Computed values

We ran Boltzmann equation in r2SCAN, with K's mass set to 156 on KZn₄Sb₃O₁₂ (R3) (temperature: 300, mass of: K, mass: 156.0) and found that its share of κ_lat due to interband phonon tunnelling at 300 K (r2SCAN, Boltzmann equation, mass substitution on one element) is 7.84 %, its Γ_4ph/Γ_total of heat-carrying phonons at 300 K (r2SCAN, BTE, mass of one element changed) is 7.9 %, its phonon MFP at 50% κ_L accumulation at 300 K from the r2SCAN BTE with the atomic mass of one element modified is 44.1 nm, its κ_ph,a (300 K, r2SCAN BTE, modified mass for one atomic species) is 3.20 W/(m K), its phonon thermal conductivity along the b axis at T = 300 K from r²SCAN Boltzmann transport calculations with the mass of one atomic species modified is 3.20 W/(m K) and its lattice thermal conductivity along the c axis at 300 K (BTE, r2SCAN, one element's mass modified) is 3.46 W/(m K).

When chalcopyrite MgSnAs₂ (temperature: 300, mass of: As, mass: 121.8) is calculated with Boltzmann equation in r2SCAN+rVV10, with As's mass set to 121.8, the share of κ_lat due to interband phonon tunnelling at 300 K (r2SCAN, Boltzmann equation, mass substitution on one element) is 0.80 %, the Γ_4ph/Γ_total of heat-carrying phonons at 300 K (r2SCAN, BTE, mass of one element changed) is 13.1 %, the phonon MFP at 50% κ_L accumulation at 300 K from the r2SCAN BTE with the atomic mass of one element modified is 378.6 nm, the κ_ph,a (300 K, r2SCAN BTE, modified mass for one atomic species) is 13.34 W/(m K), the phonon thermal conductivity along the b axis at T = 300 K from r²SCAN Boltzmann transport calculations with the mass of one atomic species modified is 13.34 W/(m K) and the lattice thermal conductivity along the c axis at 300 K (BTE, r2SCAN, one element's mass modified) is 14.35 W/(m K).

When CuGa₂AsTe₂ (I4̄m2) (temperature: 300, mass of: Te, mass: 70.0) is calculated with Boltzmann equation in r2SCAN, with Te's mass set to 70, the share of κ_lat due to interband phonon tunnelling at 300 K (r2SCAN, Boltzmann equation, mass substitution on one element) is 0.98 %, the Γ_4ph/Γ_total of heat-carrying phonons at 300 K (r2SCAN, BTE, mass of one element changed) is 10.6 %, the phonon MFP at 50% κ_L accumulation at 300 K from the r2SCAN BTE with the atomic mass of one element modified is 212.2 nm, the κ_ph,a (300 K, r2SCAN BTE, modified mass for one atomic species) is 14.79 W/(m K), the phonon thermal conductivity along the b axis at T = 300 K from r²SCAN Boltzmann transport calculations with the mass of one atomic species modified is 14.79 W/(m K) and the lattice thermal conductivity along the c axis at 300 K (BTE, r2SCAN, one element's mass modified) is 10.04 W/(m K).

When MgIn₁₀O₁₆ (R3m) (temperature: 300, mass of: In, mass: 27.0) is calculated with Boltzmann equation in r2SCAN, with In's mass set to 27, the share of κ_lat due to interband phonon tunnelling at 300 K (r2SCAN, Boltzmann equation, mass substitution on one element) is 9.27 %, the Γ_4ph/Γ_total of heat-carrying phonons at 300 K (r2SCAN, BTE, mass of one element changed) is 5.2 %, the phonon MFP at 50% κ_L accumulation at 300 K from the r2SCAN BTE with the atomic mass of one element modified is 53.7 nm, the κ_ph,a (300 K, r2SCAN BTE, modified mass for one atomic species) is 10.79 W/(m K), the phonon thermal conductivity along the b axis at T = 300 K from r²SCAN Boltzmann transport calculations with the mass of one atomic species modified is 10.79 W/(m K) and the lattice thermal conductivity along the c axis at 300 K (BTE, r2SCAN, one element's mass modified) is 8.17 W/(m K).

When CsMgScS3 (Cmcm) (temperature: 300, mass of: Cs, mass: 23.0) is calculated with Boltzmann equation in r2SCAN, with Cs's mass set to 23, the share of κ_lat due to interband phonon tunnelling at 300 K (r2SCAN, Boltzmann equation, mass substitution on one element) is 6.94 %, the Γ_4ph/Γ_total of heat-carrying phonons at 300 K (r2SCAN, BTE, mass of one element changed) is 13.5 %, the phonon MFP at 50% κ_L accumulation at 300 K from the r2SCAN BTE with the atomic mass of one element modified is 12.9 nm, the κ_ph,a (300 K, r2SCAN BTE, modified mass for one atomic species) is 4.20 W/(m K), the phonon thermal conductivity along the b axis at T = 300 K from r²SCAN Boltzmann transport calculations with the mass of one atomic species modified is 0.89 W/(m K) and the lattice thermal conductivity along the c axis at 300 K (BTE, r2SCAN, one element's mass modified) is 3.35 W/(m K).

We ran Boltzmann equation in r2SCAN, with Sn's mass set to 72.6 on ZnSnAsP (I2₁2₁2₁) (temperature: 300, mass of: Sn, mass: 72.6) and found that its share of κ_lat due to interband phonon tunnelling at 300 K (r2SCAN, Boltzmann equation, mass substitution on one element) is 0.56 %, its Γ_4ph/Γ_total of heat-carrying phonons at 300 K (r2SCAN, BTE, mass of one element changed) is 9.4 %, its phonon MFP at 50% κ_L accumulation at 300 K from the r2SCAN BTE with the atomic mass of one element modified is 278.5 nm, its κ_ph,a (300 K, r2SCAN BTE, modified mass for one atomic species) is 19.82 W/(m K), its phonon thermal conductivity along the b axis at T = 300 K from r²SCAN Boltzmann transport calculations with the mass of one atomic species modified is 21.19 W/(m K) and its lattice thermal conductivity along the c axis at 300 K (BTE, r2SCAN, one element's mass modified) is 18.29 W/(m K).

We ran Boltzmann equation in r2SCAN, with Cd's mass set to 200.6 on Cd₂SnSiP₄ (I4̄) (temperature: 300, mass of: Cd, mass: 200.6) and found that its share of κ_lat due to interband phonon tunnelling at 300 K (r2SCAN, Boltzmann equation, mass substitution on one element) is 0.40 %, its Γ_4ph/Γ_total of heat-carrying phonons at 300 K (r2SCAN, BTE, mass of one element changed) is 12.5 %, its phonon MFP at 50% κ_L accumulation at 300 K from the r2SCAN BTE with the atomic mass of one element modified is 444.6 nm, its κ_ph,a (300 K, r2SCAN BTE, modified mass for one atomic species) is 9.82 W/(m K), its phonon thermal conductivity along the b axis at T = 300 K from r²SCAN Boltzmann transport calculations with the mass of one atomic species modified is 9.82 W/(m K) and its lattice thermal conductivity along the c axis at 300 K (BTE, r2SCAN, one element's mass modified) is 8.49 W/(m K).

When chalcopyrite zinc tin phosphide (I4̄2d) (temperature: 300, mass of: Zn, mass: 112.4) is calculated with Boltzmann equation in r2SCAN+rVV10, with Zn's mass set to 112.4, the share of κ_lat due to interband phonon tunnelling at 300 K (r2SCAN, Boltzmann equation, mass substitution on one element) is 0.72 %, the Γ_4ph/Γ_total of heat-carrying phonons at 300 K (r2SCAN, BTE, mass of one element changed) is 12.9 %, the phonon MFP at 50% κ_L accumulation at 300 K from the r2SCAN BTE with the atomic mass of one element modified is 327.6 nm, the κ_ph,a (300 K, r2SCAN BTE, modified mass for one atomic species) is 30.83 W/(m K), the phonon thermal conductivity along the b axis at T = 300 K from r²SCAN Boltzmann transport calculations with the mass of one atomic species modified is 30.83 W/(m K) and the lattice thermal conductivity along the c axis at 300 K (BTE, r2SCAN, one element's mass modified) is 32.35 W/(m K).

When Cu₂Al₂TeSe₃ (C2) (temperature: 300, mass of: Al, mass: 69.0) is calculated with Boltzmann equation in r2SCAN+rVV10, with Al's mass set to 69, the share of κ_lat due to interband phonon tunnelling at 300 K (r2SCAN, Boltzmann equation, mass substitution on one element) is 1.37 %, the Γ_4ph/Γ_total of heat-carrying phonons at 300 K (r2SCAN, BTE, mass of one element changed) is 14.7 %, the phonon MFP at 50% κ_L accumulation at 300 K from the r2SCAN BTE with the atomic mass of one element modified is 198.9 nm, the κ_ph,a (300 K, r2SCAN BTE, modified mass for one atomic species) is 7.35 W/(m K), the phonon thermal conductivity along the b axis at T = 300 K from r²SCAN Boltzmann transport calculations with the mass of one atomic species modified is 6.50 W/(m K) and the lattice thermal conductivity along the c axis at 300 K (BTE, r2SCAN, one element's mass modified) is 6.97 W/(m K).

When Sr3Si2As4 (C2/c) (temperature: 300, mass of: Sr, mass: 137.3) is calculated with Boltzmann equation in r2SCAN, with Sr's mass set to 137.3, the share of κ_lat due to interband phonon tunnelling at 300 K (r2SCAN, Boltzmann equation, mass substitution on one element) is 6.00 %, the Γ_4ph/Γ_total of heat-carrying phonons at 300 K (r2SCAN, BTE, mass of one element changed) is 8.0 %, the phonon MFP at 50% κ_L accumulation at 300 K from the r2SCAN BTE with the atomic mass of one element modified is 42.5 nm, the κ_ph,a (300 K, r2SCAN BTE, modified mass for one atomic species) is 2.33 W/(m K), the phonon thermal conductivity along the b axis at T = 300 K from r²SCAN Boltzmann transport calculations with the mass of one atomic species modified is 2.16 W/(m K) and the lattice thermal conductivity along the c axis at 300 K (BTE, r2SCAN, one element's mass modified) is 2.38 W/(m K).

We ran Boltzmann equation in r2SCAN, with Sr's mass set to 137.3 on Sr₃Lu₄O₉ (R3) (temperature: 300, mass of: Sr, mass: 137.3) and found that its share of κ_lat due to interband phonon tunnelling at 300 K (r2SCAN, Boltzmann equation, mass substitution on one element) is 12.31 %, its Γ_4ph/Γ_total of heat-carrying phonons at 300 K (r2SCAN, BTE, mass of one element changed) is 11.5 %, its phonon MFP at 50% κ_L accumulation at 300 K from the r2SCAN BTE with the atomic mass of one element modified is 78.7 nm, its κ_ph,a (300 K, r2SCAN BTE, modified mass for one atomic species) is 3.47 W/(m K), its phonon thermal conductivity along the b axis at T = 300 K from r²SCAN Boltzmann transport calculations with the mass of one atomic species modified is 3.47 W/(m K) and its lattice thermal conductivity along the c axis at 300 K (BTE, r2SCAN, one element's mass modified) is 3.33 W/(m K).

We ran Boltzmann equation in r2SCAN, with Li's mass set to 30 on RbLiCdSe₂ (I4̄m2) (temperature: 300, mass of: Li, mass: 30.0) and found that its share of κ_lat due to interband phonon tunnelling at 300 K (r2SCAN, Boltzmann equation, mass substitution on one element) is 7.99 %, its Γ_4ph/Γ_total of heat-carrying phonons at 300 K (r2SCAN, BTE, mass of one element changed) is 21.1 %, its phonon MFP at 50% κ_L accumulation at 300 K from the r2SCAN BTE with the atomic mass of one element modified is 12.7 nm, its κ_ph,a (300 K, r2SCAN BTE, modified mass for one atomic species) is 1.30 W/(m K), its phonon thermal conductivity along the b axis at T = 300 K from r²SCAN Boltzmann transport calculations with the mass of one atomic species modified is 1.30 W/(m K) and its lattice thermal conductivity along the c axis at 300 K (BTE, r2SCAN, one element's mass modified) is 0.62 W/(m K).

We ran Boltzmann equation in r2SCAN, with Sr's mass set to 137.3 on Sr₂Zr₇O₁₆ (R3̄) (temperature: 300, mass of: Sr, mass: 137.3) and found that its share of κ_lat due to interband phonon tunnelling at 300 K (r2SCAN, Boltzmann equation, mass substitution on one element) is 13.54 %, its Γ_4ph/Γ_total of heat-carrying phonons at 300 K (r2SCAN, BTE, mass of one element changed) is 3.7 %, its phonon MFP at 50% κ_L accumulation at 300 K from the r2SCAN BTE with the atomic mass of one element modified is 40.9 nm, its κ_ph,a (300 K, r2SCAN BTE, modified mass for one atomic species) is 4.67 W/(m K), its phonon thermal conductivity along the b axis at T = 300 K from r²SCAN Boltzmann transport calculations with the mass of one atomic species modified is 4.67 W/(m K) and its lattice thermal conductivity along the c axis at 300 K (BTE, r2SCAN, one element's mass modified) is 5.40 W/(m K).

When Hg₃BeS₄ (I4̄2m) (temperature: 300, grain: 20, mass of: Hg, mass: 65.4) is calculated with Boltzmann equation in r2SCAN, with Hg's mass set to 65.4, the share of κ_lat due to interband phonon tunnelling at 300 K (r2SCAN, Boltzmann equation, mass substitution on one element) is 25.22 %, the Γ_4ph/Γ_total of heat-carrying phonons at 300 K (r2SCAN, BTE, mass of one element changed) is 42.0 %, the phonon MFP at 50% κ_L accumulation at 300 K from the r2SCAN BTE with the atomic mass of one element modified is 12.5 nm, the κ_ph,a (300 K, r2SCAN BTE, modified mass for one atomic species) is 1.03 W/(m K), the phonon thermal conductivity along the b axis at T = 300 K from r²SCAN Boltzmann transport calculations with the mass of one atomic species modified is 1.03 W/(m K) and the lattice thermal conductivity along the c axis at 300 K (BTE, r2SCAN, one element's mass modified) is 0.87 W/(m K).

We ran Boltzmann equation in r2SCAN, with Ge's mass set to 28.1 on lithium metagermanate (Cmc2₁) (temperature: 300, mass of: Ge, mass: 28.1) and found that its share of κ_lat due to interband phonon tunnelling at 300 K (r2SCAN, Boltzmann equation, mass substitution on one element) is 2.98 %, its Γ_4ph/Γ_total of heat-carrying phonons at 300 K (r2SCAN, BTE, mass of one element changed) is 6.8 %, its phonon MFP at 50% κ_L accumulation at 300 K from the r2SCAN BTE with the atomic mass of one element modified is 37.5 nm, its κ_ph,a (300 K, r2SCAN BTE, modified mass for one atomic species) is 10.99 W/(m K), its phonon thermal conductivity along the b axis at T = 300 K from r²SCAN Boltzmann transport calculations with the mass of one atomic species modified is 13.31 W/(m K) and its lattice thermal conductivity along the c axis at 300 K (BTE, r2SCAN, one element's mass modified) is 18.00 W/(m K).

We ran Boltzmann equation in r2SCAN+rVV10, with Zn's mass set to 112.4 on CdZnSn₂As₄ (I4̄) (temperature: 300, mass of: Zn, mass: 112.4) and found that its share of κ_lat due to interband phonon tunnelling at 300 K (r2SCAN, Boltzmann equation, mass substitution on one element) is 1.11 %, its Γ_4ph/Γ_total of heat-carrying phonons at 300 K (r2SCAN, BTE, mass of one element changed) is 19.8 %, its phonon MFP at 50% κ_L accumulation at 300 K from the r2SCAN BTE with the atomic mass of one element modified is 270.0 nm, its κ_ph,a (300 K, r2SCAN BTE, modified mass for one atomic species) is 11.47 W/(m K), its phonon thermal conductivity along the b axis at T = 300 K from r²SCAN Boltzmann transport calculations with the mass of one atomic species modified is 11.47 W/(m K) and its lattice thermal conductivity along the c axis at 300 K (BTE, r2SCAN, one element's mass modified) is 11.46 W/(m K).

When tetragonal strontium molybdate (temperature: 300, mass of: Sr, mass: 137.3) is calculated with Boltzmann equation in r2SCAN, with Sr's mass set to 137.3, the share of κ_lat due to interband phonon tunnelling at 300 K (r2SCAN, Boltzmann equation, mass substitution on one element) is 7.27 %, the Γ_4ph/Γ_total of heat-carrying phonons at 300 K (r2SCAN, BTE, mass of one element changed) is 7.5 %, the phonon MFP at 50% κ_L accumulation at 300 K from the r2SCAN BTE with the atomic mass of one element modified is 17.4 nm, the κ_ph,a (300 K, r2SCAN BTE, modified mass for one atomic species) is 3.75 W/(m K), the phonon thermal conductivity along the b axis at T = 300 K from r²SCAN Boltzmann transport calculations with the mass of one atomic species modified is 3.75 W/(m K) and the lattice thermal conductivity along the c axis at 300 K (BTE, r2SCAN, one element's mass modified) is 3.28 W/(m K).

When AgMgInTe₃ (Cm) (temperature: 300, mass of: Ag, mass: 63.5) is calculated with Boltzmann equation in r2SCAN+rVV10, with Ag's mass set to 63.5, the share of κ_lat due to interband phonon tunnelling at 300 K (r2SCAN, Boltzmann equation, mass substitution on one element) is 2.58 %, the Γ_4ph/Γ_total of heat-carrying phonons at 300 K (r2SCAN, BTE, mass of one element changed) is 32.3 %, the phonon MFP at 50% κ_L accumulation at 300 K from the r2SCAN BTE with the atomic mass of one element modified is 45.8 nm, the κ_ph,a (300 K, r2SCAN BTE, modified mass for one atomic species) is 2.06 W/(m K), the phonon thermal conductivity along the b axis at T = 300 K from r²SCAN Boltzmann transport calculations with the mass of one atomic species modified is 2.51 W/(m K) and the lattice thermal conductivity along the c axis at 300 K (BTE, r2SCAN, one element's mass modified) is 1.91 W/(m K).

When Hg₂CdZnS₄ (I4̄2m) (temperature: 300, mass of: Hg, mass: 112.4) is calculated with Boltzmann equation in r2SCAN+rVV10, with Hg's mass set to 112.4, the share of κ_lat due to interband phonon tunnelling at 300 K (r2SCAN, Boltzmann equation, mass substitution on one element) is 12.85 %, the Γ_4ph/Γ_total of heat-carrying phonons at 300 K (r2SCAN, BTE, mass of one element changed) is 43.5 %, the phonon MFP at 50% κ_L accumulation at 300 K from the r2SCAN BTE with the atomic mass of one element modified is 6.6 nm, the κ_ph,a (300 K, r2SCAN BTE, modified mass for one atomic species) is 1.26 W/(m K), the phonon thermal conductivity along the b axis at T = 300 K from r²SCAN Boltzmann transport calculations with the mass of one atomic species modified is 1.26 W/(m K) and the lattice thermal conductivity along the c axis at 300 K (BTE, r2SCAN, one element's mass modified) is 0.86 W/(m K).

When h-yttrium indium oxide (temperature: 300, mass of: In, mass: 45.0) is calculated with Boltzmann equation in r2SCAN, with In's mass set to 45, the share of κ_lat due to interband phonon tunnelling at 300 K (r2SCAN, Boltzmann equation, mass substitution on one element) is 5.30 %, the Γ_4ph/Γ_total of heat-carrying phonons at 300 K (r2SCAN, BTE, mass of one element changed) is 2.9 %, the phonon MFP at 50% κ_L accumulation at 300 K from the r2SCAN BTE with the atomic mass of one element modified is 82.8 nm, the κ_ph,a (300 K, r2SCAN BTE, modified mass for one atomic species) is 11.57 W/(m K), the phonon thermal conductivity along the b axis at T = 300 K from r²SCAN Boltzmann transport calculations with the mass of one atomic species modified is 11.57 W/(m K) and the lattice thermal conductivity along the c axis at 300 K (BTE, r2SCAN, one element's mass modified) is 12.20 W/(m K).

When Be₂Ge₂As₃P (C2) (temperature: 300, mass of: Be, mass: 24.3) is calculated with Boltzmann equation in r2SCAN, with Be's mass set to 24.3, the share of κ_lat due to interband phonon tunnelling at 300 K (r2SCAN, Boltzmann equation, mass substitution on one element) is 0.00 %, the Γ_4ph/Γ_total of heat-carrying phonons at 300 K (r2SCAN, BTE, mass of one element changed) is 5.0 %, the phonon MFP at 50% κ_L accumulation at 300 K from the r2SCAN BTE with the atomic mass of one element modified is 259.3 nm, the κ_ph,a (300 K, r2SCAN BTE, modified mass for one atomic species) is 34.72 W/(m K), the phonon thermal conductivity along the b axis at T = 300 K from r²SCAN Boltzmann transport calculations with the mass of one atomic species modified is 36.24 W/(m K) and the lattice thermal conductivity along the c axis at 300 K (BTE, r2SCAN, one element's mass modified) is 34.86 W/(m K).

We ran Boltzmann equation in r2SCAN, with Au's mass set to 107.9 on Au₄SiO₄ (P4₂/n) (temperature: 300, mass of: Au, mass: 107.9) and found that its share of κ_lat due to interband phonon tunnelling at 300 K (r2SCAN, Boltzmann equation, mass substitution on one element) is 5.18 %, its Γ_4ph/Γ_total of heat-carrying phonons at 300 K (r2SCAN, BTE, mass of one element changed) is 11.0 %, its phonon MFP at 50% κ_L accumulation at 300 K from the r2SCAN BTE with the atomic mass of one element modified is 39.7 nm, its κ_ph,a (300 K, r2SCAN BTE, modified mass for one atomic species) is 4.33 W/(m K), its phonon thermal conductivity along the b axis at T = 300 K from r²SCAN Boltzmann transport calculations with the mass of one atomic species modified is 4.33 W/(m K) and its lattice thermal conductivity along the c axis at 300 K (BTE, r2SCAN, one element's mass modified) is 3.43 W/(m K).

We ran Boltzmann equation in r2SCAN+rVV10, with Ga's mass set to 114.8 on GaSbS₄ (P2/m) (temperature: 300, mass of: Ga, mass: 114.8) and found that its share of κ_lat due to interband phonon tunnelling at 300 K (r2SCAN, Boltzmann equation, mass substitution on one element) is 3.09 %, its Γ_4ph/Γ_total of heat-carrying phonons at 300 K (r2SCAN, BTE, mass of one element changed) is 4.9 %, its phonon MFP at 50% κ_L accumulation at 300 K from the r2SCAN BTE with the atomic mass of one element modified is 43.0 nm, its κ_ph,a (300 K, r2SCAN BTE, modified mass for one atomic species) is 6.32 W/(m K), its phonon thermal conductivity along the b axis at T = 300 K from r²SCAN Boltzmann transport calculations with the mass of one atomic species modified is 6.70 W/(m K) and its lattice thermal conductivity along the c axis at 300 K (BTE, r2SCAN, one element's mass modified) is 1.69 W/(m K).

We ran Boltzmann equation in r2SCAN+rVV10, with In's mass set to 45 on ScInS₃ (Cmc2₁) (temperature: 300, mass of: In, mass: 45.0) and found that its share of κ_lat due to interband phonon tunnelling at 300 K (r2SCAN, Boltzmann equation, mass substitution on one element) is 2.46 %, its Γ_4ph/Γ_total of heat-carrying phonons at 300 K (r2SCAN, BTE, mass of one element changed) is 11.7 %, its phonon MFP at 50% κ_L accumulation at 300 K from the r2SCAN BTE with the atomic mass of one element modified is 57.0 nm, its κ_ph,a (300 K, r2SCAN BTE, modified mass for one atomic species) is 8.60 W/(m K), its phonon thermal conductivity along the b axis at T = 300 K from r²SCAN Boltzmann transport calculations with the mass of one atomic species modified is 1.41 W/(m K) and its lattice thermal conductivity along the c axis at 300 K (BTE, r2SCAN, one element's mass modified) is 6.54 W/(m K).